DFT results

Li2MnWO6 in R3 was studied in hybrid DFT (HSE06), where its largest magnitude of the magnetisation integrated over one Mn-centred atomic sphere equals 2.55 μ_B.
Within hybrid DFT (HSE06), Ba3Y2ReO9 in P-3m1 is found to have a largest magnitude of the magnetisation integrated over one Re-centred atomic sphere of 0.44 μ_B.
Fr$_{2}$MoOCl$_{5}$ in I4mm was studied in hybrid DFT (HSE06), where its largest magnitude of the magnetisation integrated over one Mo-centred atomic sphere equals 0.40 μ_B.
rubidium cerium rhodium sulfide (RbCeRhS$_{3}$) in P2$_{1}$/m was studied in hybrid DFT (HSE06), where its largest magnitude of the magnetisation integrated over one Ce-centred atomic sphere equals 0.72 μ_B, its largest magnitude of the magnetisation integrated over one Rh-centred atomic sphere equals 0.55 μ_B and its largest magnitude of the magnetisation integrated over one S-centred atomic sphere equals 0.11 μ_B.
Within hybrid DFT (HSE06), CoCr$_{2}$Ti$_{3}$(PO$_{4}$)$_{6}$ in P1 is found to have a largest magnitude of the magnetisation integrated over one Cr-centred atomic sphere of 3.27 μ_B and a largest magnitude of the magnetisation integrated over one Co-centred atomic sphere of 2.62 μ_B.
Within hybrid DFT (HSE06), hafnium tantalum molybdenum oxide (HfTaMoO$_{6}$) in P$\bar{3}$1c is found to have a largest magnitude of the magnetisation integrated over one Mo-centred atomic sphere of 1.83 μ_B.
Ag5Pd2F12 in P-1 was studied in hybrid DFT (HSE06), where its largest magnitude of the magnetisation integrated over one Pd-centred atomic sphere equals 0.65 μ_B, its largest magnitude of the magnetisation integrated over one Ag-centred atomic sphere equals 0.58 μ_B and its largest magnitude of the magnetisation integrated over one F-centred atomic sphere equals 0.12 μ_B.
Within hybrid DFT (HSE06), LaMnPoO$_{6}$ in C2/c is found to have a largest magnitude of the magnetisation integrated over one Mn-centred atomic sphere of 3.33 μ_B.
copper indium sulfide (CuIn$_{2}$S$_{4}$) in Imma was studied in hybrid DFT (HSE06), where its largest magnitude of the magnetisation integrated over one Cu-centred atomic sphere equals 0.51 μ_B and its largest magnitude of the magnetisation integrated over one S-centred atomic sphere equals 0.14 μ_B.
(NH4)2CrCl6 in Fm-3m was studied in hybrid DFT (HSE06), where its largest magnitude of the magnetisation integrated over one Cr-centred atomic sphere equals 2.02 μ_B.
Within hybrid DFT (HSE06), Mn$_{2}$Br$_{3}$F in C2/m is found to have a largest magnitude of the magnetisation integrated over one Mn-centred atomic sphere of 4.28 μ_B.
Within hybrid DFT (HSE06), Y3Ti4O12 in Pnma is found to have a largest magnitude of the magnetisation integrated over one Ti-centred atomic sphere of 0.32 μ_B.
Ca6Co3FeO12 in C2 was studied in hybrid DFT (HSE06), where its largest magnitude of the magnetisation integrated over one Fe-centred atomic sphere equals 3.98 μ_B, its largest magnitude of the magnetisation integrated over one Co-centred atomic sphere equals 3.03 μ_B and its largest magnitude of the magnetisation integrated over one O-centred atomic sphere equals 0.14 μ_B.
Within hybrid DFT (HSE06), Mn3OF8 in P-1 is found to have a largest magnitude of the magnetisation integrated over one Mn-centred atomic sphere of 3.33 μ_B.
Cs$_{2}$MnICl$_{6}$ in I4/mmm was studied in hybrid DFT (HSE06), where its largest magnitude of the magnetisation integrated over one Mn-centred atomic sphere equals 3.80 μ_B.
Within hybrid DFT (HSE06), cesium manganese iron bromide (CsMnFe$_{2}$Br$_{8}$) in Cm is found to have a largest magnitude of the magnetisation integrated over one Mn-centred atomic sphere of 4.47 μ_B, a largest magnitude of the magnetisation integrated over one Fe-centred atomic sphere of 3.91 μ_B and a largest magnitude of the magnetisation integrated over one Br-centred atomic sphere of 0.15 μ_B.